Zn4Se3S (space group P-43m), interstitial Se by DFT-HSE06 -> transition level above valence band (+2/+1) 0.17 eV, transition level below conduction band (+2/+1) 2.41 eV, transition level above valence band (+1/0) 0.52 eV, transition level below conduction band (+1/0) 2.06 eV
HfZr4Zn5 (space group P4/mmm), (001) surface, ending in Zn over Zr, Zn, Zr, Zn and Hf by DFT-r2SCAN -> work function 4.20 eV